Simulation summary

| Compound | Symmetry | Case | Theory | Result |
|---|---|---|---|---|
| MgBe<sub>4</sub>Te<sub>5</sub> | No. 119 | - | PBEsol | stiffness matrix element C13 38.94 GPa; stiffness matrix element C33 91.16 GPa; stiffness matrix element C44 31.05 GPa; median optical transition energy 5.059 eV; isotropic Poisson ratio (VRH) 0.273; v<sub>L</sub> (polycrystal) 4.403 km/s |
| VHfTi<sub>2</sub>N<sub>4</sub> | No. 160 | -1.5% biaxial strain in the (0001) plane | r2SCAN | calculated band-gap energy 0.00 eV |
| PdCo<sub>2</sub>Fe<sub>2</sub>Ni<sub>2</sub> | No. 6 | Pm order with 46% unlike pairs | WC | density of states within about 0.4 eV of the Fermi energy 1.124 states/eV per atom; electron spin polarization in an energy window around E<sub>F</sub> -59.90 %; highest spin moment of any atom 2.608 μ_B |
| InCo<sub>6</sub>Fe<sub>5</sub> | No. 71 | -0.8% biaxial strain in the (001) plane | HSE06 | magnetic moment 2.08 μ_B/atom |